A neutral O vacancy (V_O) (site 2 of 3) in KTO (KTaO3) in Cmmm, orthorhombic (40-atom simulation cell) was studied in r2SCAN, where its mean outward shift of the defect site's first shell of neighbours equals 0.124 Å and its largest shift of a host atom equals 0.124 Å.

Within r2SCAN, Zr6NbAu in C2/m, monoclinic is found to have a lattice constant a of 6.724 Å, a lattice constant b of 6.723 Å and a lattice constant c of 8.313 Å.

A neutral C interstitial in Ba2TaRuO6 in P4/mmm (30-atom cell, from the pure elements) was studied in HSE06 (remark: doubtful: it includes the strain energy of another functional's geometry), where its formation energy equals 2.9 eV.

The (010) surface of MgCdS2 in Cm (4.1 Å film) was studied in PBEsol, where its ionization potential equals 6.4 eV.

A neutral Ni vacancy (Vac_Ni) in VNi in P4/nmm, tetragonal (32-atom supercell, Ni-rich conditions) was studied in LDA (remark: doubtful: it includes the strain energy of another functional's geometry), where its formation energy equals 2.2 eV.

Within PBEsol, CaZnPH in P63mc, hexagonal is found to have an elastic Debye temperature of 489.8 K.

Sn2HgS3 in I4/mmm, tetragonal was studied in HSE06 (remark: doubtful: it includes the strain energy of another functional's geometry), where its formation energy equals -0.2 eV per atom.

Hf3ZrC2N2 (11-20) in R3m, rhombohedral (4.8 Å thick layer) was studied in r2SCAN+SOC, where its calculated band gap equals 0.0 eV.